Simulation summary

- HfTi2NbN4 [P4mm, no. 99], arsenic-for-nitrogen substitution (next to 1 Hf, 4 Nb and 1 Ti), substituted fraction x = 1/16: BEEF-vdW DOS near EF (about ±0.4 eV) 0.369 states/eV per atom
- α-FeSi2, ruthenium-for-silicon substitution, substituted fraction x = 1/16: HISS DOS near EF (about ±0.4 eV) 0.147 states/eV per atom
- AgGaTe2 [R3m], neutral Ga vacancy, 28-atom cell: HSE06 DOS near EF (about ±0.4 eV) 0.301 states/eV per atom
- Ru2Co3 [P3m1, no. 156], nickel-for-ruthenium substitution (site 4 of 4), x_Ni = 25%: v2-sregTM DOS near EF (about ±0.4 eV) 1.137 states/eV per atom, spin polarization near the Fermi level -19.56 %, net spin magnetisation per cell 8.889 μB, largest local spin magnetic moment μ_spin 1.758 μB
- V2Ni13 [P-1, no. 2]: LDA DOS near EF (about ±0.4 eV) 1.302 states/eV per atom
- 1T-PdTe2, cadmium-for-palladium substitution, x_Cd = 11.1%: LDA DOS near EF (about ±0.4 eV) 0.526 states/eV per atom
- YZr2Ni9 [P4/mmm, no. 123], neutral nickel vacancy defect (site 4 of 4), 48-site supercell: GGA-PBEsol (remark: doubtful) DOS near EF (about ±0.4 eV) 0.392 states/eV per atom
- Sr2AgCu3As4 [P-4m2, no. 115], neutral arsenic vacancy defect (site 2 of 3), 30-site supercell: HISS DOS near EF (about ±0.4 eV) 0.258 states/eV per atom
- La6BiSb3Te2 [P-1, no. 2], potassium-for-lanthanum substitution (next to 1 Bi, 3 Sb and 2 Te), substituted fraction x = 1/18: HSE06 DOS near EF (about ±0.4 eV) 0.265 states/eV per atom
- VTa4NbC6 [P3m1], neutral Ta vacancy (site 1 of 4), 48-atom cell: r²SCAN+SOC DOS near EF (about ±0.4 eV) 0.329 states/eV per atom
- Fe6Co2PdNi3 [P2/m, no. 10], copper-for-cobalt substitution, substituted fraction x = 1/4: r²SCAN DOS near EF (about ±0.4 eV) 0.708 states/eV per atom, spin polarization near the Fermi level -61.20 %, net spin magnetisation per cell 43.24 μB, largest local spin magnetic moment μ_spin 2.909 μB
- Mo2GaC MAX phase, boron-for-carbon substitution, substituted fraction x = 1/8: r²SCAN+D3(BJ)-ATM+SOC DOS near EF (about ±0.4 eV) 0.533 states/eV per atom
- Fe4Al3Si [P4/mmm, no. 123]: optB86b-vdW DOS near EF (about ±0.4 eV) 1.111 states/eV per atom, largest local spin magnetic moment μ_spin 0.002 μB
- La4CuZn [P4/mmm, no. 123], cadmium-for-copper substitution, substituted fraction x = 1/4: r²SCAN DOS near EF (about ±0.4 eV) 1.206 states/eV per atom
- Ba5TaN4F2 [Cm], P substituting for N (4-fold site), 1 in 12: BEEF-vdW DOS near EF (about ±0.4 eV) 0.248 states/eV per atom
- Pt2CuAl3 [P-4m2, no. 115]: LDA DOS near EF (about ±0.4 eV) 0.383 states/eV per atom
- Ca2Pd3AuSi4 [P-4m2]: HSE06 DOS near EF (about ±0.4 eV) 0.383 states/eV per atom
- PtCu3 [Pm-3m, no. 221], niobium-for-platinum substitution, substituted fraction x = 1/8: AM05 (remark: doubtful: the average over energy may be far from the value at the Fermi level itself, and can even change the other way) DOS near EF (about ±0.4 eV) 0.469 states/eV per atom
- PtPdSn4 [P4/mmm, no. 123]: GGA-PBEsol DOS near EF (about ±0.4 eV) 0.385 states/eV per atom
- CeNi2Al3 [P6/mmm]: GGA-PBEsol DOS near EF (about ±0.4 eV) 1.458 states/eV per atom
- La3CoGa3Ge2 [P31m], neutral Ge vacancy, 27-atom cell: r²SCAN DOS near EF (about ±0.4 eV) 0.510 states/eV per atom, spin polarization near the Fermi level 2.99 %, net spin magnetisation per cell 1.871 μB, largest local spin magnetic moment μ_spin 0.882 μB
- La6RhSb2 [P31m], neutral N interstitial, 27-atom cell: r²SCAN DOS near EF (about ±0.4 eV) 0.993 states/eV per atom
- W2NiB2 [Immm, no. 71], aluminum-for-boron substitution, substituted fraction x = 1/14: r²SCAN DOS near EF (about ±0.4 eV) 0.309 states/eV per atom
- Ag2Mn2TiSe6 [P-31m]: WC DOS near EF (about ±0.4 eV) 0.517 states/eV per atom, spin polarization near the Fermi level 53.21 %, largest local spin magnetic moment μ_spin 3.606 μB
- Ti3Pt [Pm-3n, no. 223], palladium-for-platinum substitution, substituted fraction x = 1/8: r²SCAN DOS near EF (about ±0.4 eV) 1.176 states/eV per atom
- Mg2Pd9In [P4/mmm, no. 123]: LDA DOS near EF (about ±0.4 eV) 0.851 states/eV per atom
- Cu7Al [Fm-3m, no. 225]: WC DOS near EF (about ±0.4 eV) 0.291 states/eV per atom
- HfIn7Bi8 [C2], close pair: GGA-PBEsol DOS near EF (about ±0.4 eV) 0.504 states/eV per atom
- Pt2Te [C2/m, no. 12]: r²SCAN+rVV10+SOC DOS near EF (about ±0.4 eV) 0.449 states/eV per atom
- Hf4CuP [P4/mcc], Pd substituting for Cu, 1 in 4: GGA-PBEsol DOS near EF (about ±0.4 eV) 0.785 states/eV per atom
- SiSn [Pmna, no. 53], gallium-for-tin substitution, substituted fraction x = 1/16: r²SCAN DOS near EF (about ±0.4 eV) 0.088 states/eV per atom
- Cu3SbTe4 [I-42m, no. 121], neutral antisite copper on the antimony sublattice, 40-site supercell: OFR2 DOS near EF (about ±0.4 eV) 0.487 states/eV per atom